With GGA-PBE, we obtain for the (100) surface of CaMnSi in P4/nmm (9.7 Å film) a work function Φ of 3.40 eV.

Calculations on the (001) surface of EuO in Fm-3m (5.1 Å film) with GGA-PBE yield a work function Φ of 2.49 eV. In experiments on EuO (Fm-3m), the work function is 1.8 eV.

With LDA, we obtain for the (100) facet of TlAuSe2 in I-4m2, tetragonal (3.7-Å-thick slab) (remark: doubtful: the cells may differ in a second way, such as a distortion that only some of them made, so their differences needn't come from the stated change) a work function Φ of 5.67 eV.

With GGA-PBEsol, we obtain for the (10-11) facet of trigonal tellurium (12.6-Å-thick slab) (remark: doubtful: the cells may differ in a second way, such as a distortion that only some of them made, so their differences needn't come from the stated change) a work function Φ of 4.85 eV. As measured, Te (P3121) has a work function of 4.7 eV (contact potential).